Relaxed structures from a DFT study of Se on N's site at the threading edge (a-type) dislocation in GaN (P63mc)

They can include metastable forms and reference structures, such as a clean host or a free molecule. Learned potentials proposed many of the starting structures, and made any amorphous part.

The defect in the dipole's cell (Ga340N339Se, charge +1), relaxed in r2SCAN:
680
Lattice="27.1075 0 -0.0001 1.6682 27.6389 -0.0003 0 0 10.3674" pbc="T T T"
Ga 19.454 0.202 0.005
Ga 22.823 0.215 0
Ga 16.048 0.351 0.004
Ga 26.228 0.373 0.003
Ga 12.657 0.536 0.003
Ga 2.526 0.555 0.002
Ga 5.918 0.707 0.002
Ga 9.274 0.702 0.002
Ga 21.138 2.908 -0.001
Ga 7.604 3.473 0
Ga 13.754 17.237 0.001
Ga 10.712 17.375 -0.001
Ga 18.428 19.746 -0.001
Ga 15.401 19.966 0.008
Ga 2.94 20.061 -0.001
Ga 12.318 20.108 0.003
Ga 6.061 20.158 -0.001
Ga 9.196 20.174 0
Ga 14.087 22.798 0.001
Ga 4.369 22.85 -0.001
Ga 7.613 22.915 0
Ga 10.848 22.897 0.001
Ga 22.837 25.077 0.008
Ga 19.304 25.232 0.006
Ga 26.295 25.273 0.008
Ga 15.91 25.411 0.007
Ga 2.586 25.46 0.003
Ga 5.939 25.598 0.001
Ga 9.252 25.64 0.002
Ga 12.562 25.573 0.003
Ga 21.252 19.144 0.101
N 18.03 8.439 1.945
N 21.159 8.381 1.945
N 24.296 8.413 1.944
N 27.408 8.539 1.942
N 14.937 8.583 1.943
N 3.333 8.76 1.934
N 11.923 8.802 1.933
N 6.154 9.166 1.887
N 9.11 9.193 1.883
N 19.638 11.186 1.936
N 22.704 11.164 1.935
N 16.602 11.326 1.938
N 25.757 11.264 1.935
N 1.65 11.485 1.934
N 13.613 11.544 1.936
N 4.581 11.795 1.919
N 10.683 11.829 1.919
N 7.629 11.933 1.914
N 21.178 13.925 1.925
N 24.21 13.977 1.925
N 18.163 14.054 1.932
N 27.191 14.212 1.931
N 15.19 14.295 1.937
N 3.051 14.482 1.93
N 12.218 14.529 1.933
N 6.092 14.64 1.928
N 9.173 14.654 1.929
N 19.691 16.74 1.921
N 22.698 16.656 1.91
N 25.643 16.921 1.925
N 16.751 17.036 1.937
N 1.507 17.196 1.935
N 13.765 17.26 1.941
N 4.548 17.361 1.936
N 7.633 17.424 1.937
N 10.719 17.39 1.939
N 21.229 19.379 1.882
N 24.048 19.598 1.903
N 18.374 19.741 1.933
N 26.988 19.903 1.936
N 15.39 19.983 1.949
N 2.944 20.07 1.941
N 12.315 20.118 1.947
N 6.062 20.162 1.944
N 9.196 20.178 1.945
N 24.953 22.507 1.948
N 19.453 0.171 1.974
N 22.826 0.197 1.968
N 16.054 0.314 1.967
N 26.224 0.338 1.966
N 2.524 0.52 1.965
N 12.665 0.5 1.968
N 5.918 0.683 1.97
N 9.277 0.679 1.971
N 17.817 2.929 1.963
N 21.136 2.884 1.963
N 24.465 2.936 1.962
N 0.73 3.072 1.962
N 14.458 3.074 1.963
N 4.146 3.266 1.967
N 11.058 3.273 1.968
N 7.605 3.461 1.981
N 19.518 5.629 1.955
N 22.774 5.623 1.955
N 16.252 5.715 1.957
N 26.052 5.698 1.956
N 2.272 5.853 1.96
N 12.94 5.88 1.96
N 5.689 6.125 1.972
N 9.531 6.155 1.971
Se 21.125 22.119 2.04
N 17.351 22.607 1.961
N 28.23 22.704 1.951
N 4.373 22.839 1.953
N 14.082 22.791 1.957
N 7.614 22.906 1.954
N 10.847 22.889 1.956
N 22.837 25.091 1.986
N 19.334 25.19 1.977
N 26.293 25.244 1.971
N 2.586 25.431 1.962
N 15.926 25.375 1.97
N 5.938 25.576 1.962
N 9.254 25.621 1.963
N 12.568 25.551 1.965
Ga 19.469 2.034 2.594
Ga 22.812 2.048 2.594
Ga 16.103 2.163 2.593
Ga 26.182 2.176 2.594
Ga 12.716 2.347 2.595
Ga 2.477 2.357 2.596
Ga 5.903 2.54 2.599
Ga 9.3 2.54 2.598
Ga 21.144 4.731 2.591
Ga 17.865 4.778 2.59
Ga 24.43 4.778 2.59
Ga 0.645 4.906 2.591
Ga 14.554 4.914 2.59
Ga 4.036 5.099 2.597
Ga 11.173 5.113 2.595
Ga 7.598 5.326 2.633
Ga 19.576 7.471 2.591
Ga 22.738 7.464 2.59
Ga 25.896 7.534 2.59
Ga 16.433 7.554 2.591
Ga 1.907 7.674 2.592
Ga 13.335 7.703 2.591
Ga 4.929 7.887 2.592
Ga 10.333 7.913 2.59
Ga 21.166 10.213 2.589
Ga 24.261 10.246 2.589
Ga 18.08 10.274 2.59
Ga 15.036 10.422 2.59
Ga 27.326 10.374 2.589
Ga 3.222 10.597 2.585
Ga 12.046 10.64 2.585
Ga 6.137 10.957 2.584
Ga 9.133 10.978 2.583
Ga 19.639 13.007 2.587
Ga 22.708 12.983 2.585
Ga 25.764 13.089 2.585
Ga 16.609 13.156 2.589
Ga 1.649 13.321 2.584
Ga 13.629 13.383 2.586
Ga 4.611 13.605 2.586
Ga 10.663 13.636 2.587
Ga 7.635 13.729 2.586
Ga 21.177 15.729 2.577
Ga 24.237 15.784 2.581
Ga 18.147 15.869 2.587
Ga 27.21 16.042 2.583
Ga 15.188 16.13 2.589
Ga 3.074 16.306 2.587
Ga 12.204 16.352 2.59
Ga 6.106 16.455 2.588
Ga 9.167 16.469 2.589
Ga 22.673 18.454 2.569
Ga 19.741 18.551 2.578
Ga 25.614 18.736 2.582
Ga 16.801 18.858 2.595
Ga 1.466 19.027 2.588
Ga 13.805 19.089 2.594
Ga 4.527 19.186 2.589
Ga 7.632 19.249 2.589
Ga 10.737 19.215 2.591
Ga 26.694 21.713 2.588
Ga 15.626 21.801 2.588
Ga 2.792 21.892 2.586
Ga 12.427 21.945 2.59
Ga 6.011 21.99 2.588
Ga 9.222 22.008 2.589
Ga 24.644 24.319 2.606
Ga 17.559 24.444 2.601
Ga 21.061 24.43 2.643
Ga 28.055 24.523 2.593
Ga 14.193 24.624 2.594
Ga 4.298 24.669 2.59
Ga 7.604 24.74 2.591
Ga 10.889 24.725 2.592
Ga 22.829 26.966 2.598
Ga 19.379 27.061 2.59
Ga 26.233 27.083 2.596
Ga 15.981 27.222 2.595
Ga 2.532 27.263 2.594
Ga 5.919 27.417 2.593
Ga 12.6 27.398 2.594
Ga 9.262 27.468 2.594
Ga 7.639 8.448 2.715
Ga 23.685 21.283 2.695
Ga 18.738 21.465 2.656
N 21.144 4.742 4.548
N 17.869 4.79 4.549
N 24.426 4.79 4.548
N 0.638 4.928 4.549
N 14.562 4.932 4.549
N 16.443 7.55 4.535
N 19.579 7.47 4.537
N 22.736 7.464 4.537
N 25.888 7.532 4.535
N 1.889 7.666 4.529
N 13.358 7.69 4.53
N 4.897 7.861 4.52
N 10.372 7.884 4.518
N 7.644 8.152 4.508
N 21.165 10.207 4.53
N 24.263 10.238 4.529
N 18.076 10.264 4.531
N 15.033 10.406 4.53
N 27.333 10.359 4.528
N 3.233 10.577 4.524
N 12.041 10.621 4.524
N 6.155 10.912 4.501
N 9.121 10.937 4.5
N 19.631 12.998 4.524
N 22.711 12.974 4.522
N 16.599 13.144 4.528
N 25.778 13.073 4.522
N 1.669 13.299 4.524
N 13.617 13.364 4.528
N 4.63 13.58 4.518
N 10.65 13.614 4.519
N 7.638 13.708 4.514
N 21.171 15.718 4.509
N 24.252 15.769 4.511
N 18.14 15.868 4.523
N 27.226 16.021 4.522
N 15.185 16.119 4.532
N 3.089 16.287 4.525
N 12.197 16.335 4.53
N 6.114 16.441 4.525
N 9.165 16.455 4.526
N 22.705 18.42 4.48
N 19.728 18.56 4.501
N 25.614 18.719 4.512
N 16.834 18.874 4.536
N 1.467 19.012 4.531
N 13.817 19.079 4.539
N 4.53 19.178 4.534
N 7.634 19.243 4.535
N 10.741 19.208 4.537
N 26.662 21.718 4.548
N 15.656 21.807 4.549
N 2.784 21.898 4.545
N 12.438 21.948 4.548
N 6.01 21.996 4.545
N 9.226 22.012 4.546
N 19.468 2.046 4.558
N 22.806 2.056 4.558
N 16.105 2.187 4.555
N 26.179 2.203 4.555
N 2.476 2.389 4.558
N 12.717 2.375 4.559
N 5.905 2.562 4.567
N 9.3 2.559 4.568
N 4.031 5.125 4.558
N 11.179 5.137 4.558
N 7.603 5.333 4.591
N 23.518 21.33 4.555
N 18.886 21.582 4.584
N 20.987 24.289 4.603
N 24.617 24.335 4.573
N 17.554 24.465 4.565
N 28.042 24.546 4.557
N 14.197 24.639 4.558
N 4.295 24.69 4.553
N 10.892 24.739 4.554
N 7.605 24.756 4.552
N 22.8 26.937 4.571
N 19.38 27.079 4.555
N 26.224 27.108 4.561
N 2.529 27.294 4.557
N 15.982 27.251 4.56
N 5.92 27.442 4.558
N 12.601 27.42 4.56
N 9.263 27.488 4.559
Ga 19.452 0.203 5.189
Ga 22.822 0.214 5.19
Ga 16.043 0.36 5.19
Ga 26.228 0.373 5.188
Ga 12.654 0.54 5.187
Ga 2.526 0.555 5.186
Ga 5.918 0.707 5.185
Ga 9.273 0.703 5.186
Ga 21.138 2.908 5.183
Ga 17.817 2.958 5.183
Ga 24.465 2.96 5.183
Ga 0.731 3.105 5.183
Ga 14.455 3.109 5.182
Ga 4.146 3.301 5.183
Ga 11.053 3.31 5.181
Ga 7.603 3.473 5.184
Ga 19.521 5.642 5.179
Ga 22.774 5.636 5.179
Ga 16.256 5.728 5.177
Ga 26.049 5.711 5.177
Ga 2.265 5.869 5.173
Ga 12.944 5.894 5.171
Ga 5.69 6.153 5.169
Ga 9.523 6.188 5.166
Ga 18.031 8.434 5.18
Ga 21.16 8.379 5.18
Ga 24.296 8.41 5.179
Ga 27.406 8.528 5.18
Ga 14.942 8.57 5.18
Ga 3.327 8.741 5.178
Ga 11.932 8.781 5.178
Ga 6.189 9.11 5.158
Ga 9.082 9.138 5.155
Ga 19.635 11.175 5.18
Ga 22.707 11.153 5.179
Ga 25.767 11.249 5.179
Ga 16.594 11.31 5.181
Ga 1.663 11.462 5.176
Ga 13.604 11.521 5.178
Ga 4.604 11.765 5.172
Ga 10.664 11.8 5.173
Ga 7.631 11.908 5.17
Ga 21.177 13.911 5.178
Ga 18.154 14.04 5.182
Ga 24.223 13.96 5.178
Ga 27.212 14.188 5.176
Ga 15.175 14.272 5.18
Ga 3.072 14.458 5.177
Ga 12.2 14.504 5.18
Ga 6.101 14.622 5.177
Ga 9.167 14.636 5.177
Ga 22.705 16.631 5.174
Ga 19.697 16.726 5.181
Ga 25.661 16.901 5.174
Ga 16.745 17.021 5.187
Ga 1.523 17.173 5.178
Ga 13.753 17.236 5.185
Ga 4.558 17.346 5.18
Ga 7.634 17.413 5.181
Ga 10.712 17.374 5.183
Ga 24.043 19.602 5.161
Ga 18.413 19.739 5.214
Ga 26.982 19.884 5.178
Ga 15.396 19.966 5.193
Ga 2.943 20.061 5.182
Ga 12.316 20.107 5.188
Ga 6.062 20.158 5.183
Ga 9.196 20.174 5.184
Ga 24.908 22.484 5.174
Ga 17.302 22.641 5.214
Ga 28.22 22.71 5.179
Ga 14.076 22.799 5.19
Ga 4.371 22.851 5.183
Ga 7.613 22.915 5.184
Ga 10.844 22.897 5.185
Ga 22.838 25.071 5.212
Ga 19.273 25.268 5.211
Ga 26.295 25.272 5.193
Ga 15.9 25.419 5.192
Ga 2.587 25.461 5.187
Ga 5.939 25.598 5.185
Ga 9.251 25.641 5.185
Ga 12.559 25.575 5.187
Ga 21.267 19.231 5.313
Ga 20.447 22.564 5.321
N 2.522 0.519 7.149
N 17.818 2.93 7.148
N 21.135 2.882 7.146
N 24.459 2.928 7.146
N 0.728 3.07 7.146
N 14.456 3.079 7.147
N 19.519 5.63 7.139
N 22.773 5.622 7.139
N 16.253 5.716 7.141
N 26.05 5.695 7.14
N 2.271 5.853 7.144
N 12.939 5.883 7.144
N 18.03 8.441 7.129
N 21.159 8.382 7.128
N 24.296 8.414 7.128
N 27.407 8.539 7.126
N 14.938 8.585 7.127
N 3.333 8.759 7.118
N 11.923 8.804 7.117
N 6.154 9.166 7.07
N 9.11 9.194 7.067
N 19.639 11.191 7.12
N 22.704 11.166 7.119
N 16.604 11.332 7.122
N 25.756 11.266 7.118
N 1.65 11.483 7.117
N 13.615 11.547 7.12
N 4.581 11.794 7.103
N 10.683 11.83 7.103
N 7.629 11.933 7.097
N 21.178 13.934 7.109
N 24.208 13.982 7.109
N 18.169 14.07 7.117
N 27.192 14.208 7.115
N 15.193 14.302 7.122
N 3.051 14.481 7.114
N 12.219 14.53 7.117
N 6.092 14.64 7.112
N 9.174 14.654 7.113
N 22.692 16.67 7.09
N 19.708 16.779 7.104
N 25.648 16.913 7.109
N 16.76 17.056 7.125
N 1.508 17.194 7.118
N 13.767 17.261 7.125
N 4.549 17.361 7.12
N 7.634 17.424 7.121
N 10.721 17.39 7.123
N 21.26 19.523 7.107
N 24.074 19.567 7.081
N 18.391 19.793 7.128
N 26.993 19.899 7.12
N 15.391 19.987 7.132
N 2.947 20.07 7.125
N 12.317 20.117 7.131
N 6.063 20.162 7.127
N 9.197 20.178 7.129
N 24.958 22.499 7.133
N 28.232 22.703 7.135
N 4.374 22.84 7.137
N 14.076 22.79 7.144
N 7.614 22.906 7.138
N 10.845 22.889 7.14
N 2.584 25.43 7.146
N 5.937 25.576 7.146
N 9.252 25.622 7.147
N 12.564 25.553 7.149
N 19.447 0.168 7.157
N 22.808 0.173 7.157
N 16.047 0.327 7.153
N 26.22 0.333 7.15
N 12.66 0.506 7.152
N 5.917 0.684 7.154
N 9.275 0.68 7.155
N 4.145 3.265 7.151
N 11.056 3.276 7.151
N 7.604 3.462 7.165
N 5.689 6.125 7.155
N 9.53 6.157 7.154
N 20.52 22.488 7.165
N 17.31 22.623 7.156
N 22.797 25.021 7.173
N 19.281 25.234 7.162
N 26.285 25.235 7.156
N 15.909 25.388 7.153
Ga 22.666 18.469 7.737
Ga 19.765 18.608 7.742
Ga 18.891 21.586 7.717
Ga 20.971 24.267 7.723
Ga 19.47 2.03 7.777
Ga 22.804 2.034 7.776
Ga 16.101 2.169 7.778
Ga 26.179 2.172 7.777
Ga 2.476 2.356 7.779
Ga 12.714 2.35 7.779
Ga 5.903 2.54 7.782
Ga 9.299 2.541 7.782
Ga 21.144 4.73 7.774
Ga 17.866 4.778 7.774
Ga 24.428 4.773 7.774
Ga 0.644 4.905 7.775
Ga 14.553 4.917 7.774
Ga 4.035 5.099 7.78
Ga 11.172 5.115 7.778
Ga 7.598 5.326 7.816
Ga 19.577 7.472 7.774
Ga 22.738 7.463 7.774
Ga 25.895 7.533 7.774
Ga 16.433 7.556 7.775
Ga 1.906 7.674 7.775
Ga 13.336 7.705 7.775
Ga 4.929 7.886 7.776
Ga 10.333 7.914 7.774
Ga 21.166 10.215 7.772
Ga 24.26 10.247 7.772
Ga 18.081 10.277 7.774
Ga 15.038 10.425 7.773
Ga 27.325 10.374 7.772
Ga 3.222 10.596 7.769
Ga 12.047 10.642 7.769
Ga 6.137 10.957 7.768
Ga 9.133 10.979 7.767
Ga 19.64 13.013 7.77
Ga 22.707 12.986 7.768
Ga 25.762 13.091 7.769
Ga 16.614 13.165 7.771
Ga 1.65 13.319 7.768
Ga 13.633 13.387 7.77
Ga 4.612 13.604 7.77
Ga 10.664 13.637 7.771
Ga 7.636 13.729 7.77
Ga 21.176 15.74 7.761
Ga 24.232 15.791 7.763
Ga 18.161 15.893 7.765
Ga 27.213 16.036 7.768
Ga 15.197 16.14 7.772
Ga 3.075 16.305 7.77
Ga 12.207 16.352 7.774
Ga 6.106 16.455 7.772
Ga 9.168 16.469 7.773
Ga 25.63 18.721 7.773
Ga 16.826 18.892 7.779
Ga 1.471 19.025 7.771
Ga 13.812 19.091 7.777
Ga 4.529 19.186 7.773
Ga 7.633 19.248 7.773
Ga 10.738 19.215 7.775
Ga 26.704 21.708 7.773
Ga 15.637 21.807 7.776
Ga 2.794 21.892 7.771
Ga 12.427 21.945 7.774
Ga 6.011 21.99 7.772
Ga 9.222 22.007 7.773
Ga 24.627 24.305 7.787
Ga 17.543 24.453 7.775
Ga 28.051 24.522 7.776
Ga 14.189 24.625 7.776
Ga 4.297 24.669 7.774
Ga 7.603 24.74 7.775
Ga 10.887 24.725 7.776
Ga 22.797 26.918 7.777
Ga 19.373 27.065 7.782
Ga 26.225 27.075 7.779
Ga 15.977 27.229 7.779
Ga 2.529 27.261 7.778
Ga 5.918 27.417 7.777
Ga 12.599 27.399 7.778
Ga 9.261 27.468 7.778
Ga 7.639 8.448 7.898
Ga 23.737 21.239 7.863
N 22.718 18.401 9.646
N 19.468 2.044 9.742
N 22.805 2.057 9.739
N 16.107 2.182 9.741
N 26.179 2.203 9.738
N 2.476 2.388 9.742
N 12.718 2.373 9.743
N 21.144 4.741 9.732
N 17.869 4.789 9.732
N 24.426 4.79 9.731
N 0.638 4.928 9.732
N 14.563 4.93 9.733
N 4.031 5.125 9.742
N 11.18 5.136 9.742
N 16.443 7.549 9.719
N 19.579 7.47 9.721
N 22.736 7.464 9.72
N 25.888 7.532 9.718
N 1.889 7.665 9.713
N 13.358 7.689 9.713
N 4.897 7.861 9.704
N 10.372 7.884 9.701
N 7.644 8.152 9.691
N 21.165 10.206 9.714
N 24.264 10.237 9.713
N 18.076 10.263 9.715
N 15.032 10.405 9.713
N 27.333 10.358 9.711
N 3.233 10.578 9.708
N 12.04 10.62 9.708
N 6.155 10.913 9.685
N 9.121 10.937 9.683
N 19.63 12.996 9.707
N 22.712 12.972 9.705
N 16.596 13.141 9.71
N 25.78 13.072 9.705
N 1.668 13.3 9.708
N 13.617 13.365 9.712
N 4.63 13.58 9.701
N 10.65 13.614 9.702
N 7.638 13.708 9.697
N 21.172 15.714 9.694
N 24.255 15.764 9.692
N 18.133 15.859 9.7
N 27.223 16.025 9.706
N 15.185 16.12 9.715
N 3.088 16.288 9.709
N 12.197 16.336 9.713
N 6.113 16.441 9.709
N 9.165 16.455 9.71
N 19.708 18.531 9.661
N 25.598 18.732 9.704
N 16.838 18.878 9.722
N 1.462 19.014 9.715
N 13.82 19.08 9.723
N 4.528 19.179 9.718
N 7.634 19.243 9.719
N 10.742 19.208 9.721
N 23.465 21.349 9.702
N 18.933 21.571 9.705
N 26.644 21.718 9.733
N 15.676 21.806 9.743
N 2.778 21.898 9.729
N 12.444 21.948 9.733
N 6.008 21.996 9.729
N 9.227 22.012 9.73
N 21.01 24.277 9.706
N 28.04 24.544 9.74
N 14.203 24.638 9.742
N 4.294 24.689 9.737
N 10.894 24.739 9.738
N 7.605 24.756 9.736
N 26.223 27.107 9.743
N 15.985 27.246 9.745
N 2.528 27.293 9.74
N 5.92 27.442 9.742
N 12.602 27.418 9.744
N 9.264 27.487 9.743
N 5.905 2.562 9.751
N 9.3 2.559 9.752
N 7.603 5.333 9.775
N 24.613 24.337 9.755
N 17.567 24.459 9.753
N 22.798 26.938 9.75
N 19.388 27.064 9.752
Ga 20.606 22.464 10.093
Ga 9.524 6.187 10.35
Ga 6.189 9.11 10.342
Ga 9.082 9.137 10.339
Ga 24.015 19.611 10.35
Ga 17.817 2.957 10.366
Ga 24.466 2.96 10.365
Ga 0.731 3.105 10.366
Ga 14.457 3.106 10.366
Ga 4.147 3.301 10.366
Ga 11.054 3.309 10.365
Ga 19.521 5.641 10.363
Ga 22.774 5.636 10.362
Ga 16.257 5.727 10.36
Ga 26.049 5.711 10.36
Ga 2.266 5.868 10.356
Ga 12.945 5.893 10.355
Ga 5.69 6.153 10.353
Ga 18.031 8.433 10.364
Ga 21.16 8.378 10.363
Ga 24.296 8.409 10.363
Ga 27.406 8.528 10.363
Ga 14.942 8.569 10.363
Ga 3.327 8.741 10.362
Ga 11.932 8.78 10.361
Ga 19.634 11.173 10.364
Ga 22.708 11.152 10.363
Ga 25.768 11.248 10.363
Ga 16.593 11.308 10.364
Ga 1.663 11.463 10.36
Ga 13.604 11.521 10.361
Ga 4.604 11.765 10.356
Ga 10.664 11.8 10.356
Ga 7.631 11.908 10.354
Ga 21.177 13.906 10.362
Ga 18.151 14.034 10.364
Ga 24.224 13.956 10.362
Ga 27.21 14.19 10.36
Ga 15.175 14.272 10.362
Ga 3.072 14.458 10.36
Ga 12.2 14.504 10.363
Ga 6.101 14.622 10.36
Ga 9.167 14.637 10.361
Ga 22.711 16.618 10.361
Ga 19.686 16.708 10.364
Ga 25.656 16.906 10.359
Ga 16.746 17.022 10.364
Ga 1.522 17.174 10.363
Ga 4.557 17.346 10.364
Ga 7.634 17.413 10.365
Ga 26.976 19.885 10.365
Ga 24.887 22.49 10.358
Ga 17.351 22.627 10.364
Ga 28.212 22.71 10.364
